Computed values

formula & symmetry & case & functional & remark & result \\
\hline
BaPdGa & P63/mmc & neutral vacancy on the barium sublattice (VBa), 24-atom cell & optB88-vdW & - & density of states N(E) averaged over approximately EF ± 0.4 eV 0.750 states/eV per atom \\
Hf3Ti4C2N5 & R3m & nitrogen-site oxygen (ON) (site 2 of 5), 20% O & r²SCAN & doubtful: the average over energy may be far from the value at the Fermi level itself, and can even change the other way & density of states N(E) averaged over approximately EF ± 0.4 eV 0.353 states/eV per atom \\
ScZn2Ge & P4/mmm & neutral Ge vacancy, 32-atom cell & GGA-PBEsol & - & density of states N(E) averaged over approximately EF ± 0.4 eV 0.388 states/eV per atom \\
Mg4YAg & Pmma & - & LDA & - & density of states N(E) averaged over approximately EF ± 0.4 eV 0.483 states/eV per atom \\
ordered WTe2.5Se0.5 & P1 & - & rVV10 & - & density of states N(E) averaged over approximately EF ± 0.4 eV 0.467 states/eV per atom; WTe3–WSe3 mixing energy (Cmcm endmembers as reference) 15.03 meV/atom \\
CaIrAl4Si2 & P4/mmm & neutral iridium-on-aluminum antisite (IrAl), 32-atom cell & r²SCAN & - & density of states N(E) averaged over approximately EF ± 0.4 eV 0.253 states/eV per atom \\
Co2B & I4/mcm & cobalt-site silicon (SiCo), 25% Si & OFR2 & - & density of states N(E) averaged over approximately EF ± 0.4 eV 0.626 states/eV per atom; spin polarization around the Fermi energy -20.19 %; total spin magnetic moment of the cell 0.590 Bohr magnetons; largest local spin magnetic moment μ_spin 0.302 Bohr magnetons \\
Mo3ReS6Se2 & Pmm2 & - & vdW-DF & - & density of states N(E) averaged over approximately EF ± 0.4 eV 0.282 states/eV per atom \\
Y2Pd4CuGa3 & P-4m2 & neutral copper-on-gallium antisite (CuGa) (5-fold site), 40-atom cell & HISS & - & density of states N(E) averaged over approximately EF ± 0.4 eV 0.381 states/eV per atom \\
PtAg3 & Pm-3m & Fe substituting for Pt, 1 in 8 & vdW-DF2 & - & density of states N(E) averaged over approximately EF ± 0.4 eV 0.412 states/eV per atom; spin polarization around the Fermi energy -33.62 %; total spin magnetic moment of the cell 2.869 Bohr magnetons; largest local spin magnetic moment μ_spin 2.927 Bohr magnetons \\
Ca8PN4 & F-43m & nitrogen-site carbon (CN), 25% C & v2-sregTM & doubtful: the average over energy may be far from the value at the Fermi level itself, and can even change the other way & density of states N(E) averaged over approximately EF ± 0.4 eV 0.598 states/eV per atom \\
ordered SrAu2Ga1.5Al0.5 & C222 & gold-site silver (AgAu) (site 3 of 3), 1 in 12 & HSE & - & density of states N(E) averaged over approximately EF ± 0.4 eV 0.352 states/eV per atom \\
PtAu2 & I4/mmm & - & HSE & - & density of states N(E) averaged over approximately EF ± 0.4 eV 0.314 states/eV per atom \\
Hf3CuZn8 & Cm & neutral Zn vacancy (site 1 of 4), 36-atom cell & r²SCAN+D3(BJ)-ATM & - & density of states N(E) averaged over approximately EF ± 0.4 eV 0.559 states/eV per atom \\
Cu11Ga3 & Pm & neutral vacancy on the copper sublattice (VCu) (site 4 of 6), 28-atom cell & GGA-PBEsol & - & density of states N(E) averaged over approximately EF ± 0.4 eV 0.309 states/eV per atom \\
CaMnAsH & P4/nmm & - & GGA-PBEsol & - & density of states N(E) averaged over approximately EF ± 0.4 eV 0.399 states/eV per atom; spin polarization around the Fermi energy -25.04 %; largest local spin magnetic moment μ_spin 1.765 Bohr magnetons \\